Computed values

HSE06-D3(BJ)//r2SCAN+rVV10 run on amorphous SiO2 with 4.1 OH/nm², reaction [C4H10O3P]* + Ru(dmbd)(CO)3 → [C4H10O3P]Ru(dmbd)(CO)2* + CO (Ru(dmbd)(CO)3 = tricarbonyl(2,3-dimethylbutadiene)ruthenium) at a full inhibitor layer of butylphosphonic acid (bound by BuPO3H2 + OH* → PC4H10O3* + H2O; 3.4 per nm²), 1.45 nm² periodic slab model (remark: not checked against measurements; one patch of a glass that a learned potential made; the slab has a lower form) finished: adsorbed-product state energy with respect to the isolated reactants = 0.66 eV, reaction energy to the fully separated products, referenced to the separated reactants = 0.82 eV
r²SCAN run on monoclinic hafnium dioxide, P_O, O site (3 × Hf, 2.04–2.14 Å), q = -1 (remark: such values missed their lab check, which had only other elements; the frozen core may make Hf's shifts 10 to 20% too large) finished: Hf 4f binding energy shift from the defect-free crystal in the initial-state approximation, for one atom 2.4 Å from the defect centre (lower value of 2 site types at this distance) = -0.59 eV, initial-state ΔEB(Hf 4f) w.r.t. perfect crystal (one atom at r = 2.4 Å from defect center, higher-valued of 2 site types at this r) = -0.52 eV, Hf 4f EB(defective) − EB(pristine) in the initial-state picture for an atom 2.6 Å from the defect centre = -0.27 eV, Hf 4f EB(defective) − EB(pristine) in the initial-state picture for an atom 2.9 Å from the defect centre = -0.18 eV, Hf 4f EB(defective) − EB(pristine) in the initial-state picture for an atom 3.1 Å from the defect centre = -0.14 eV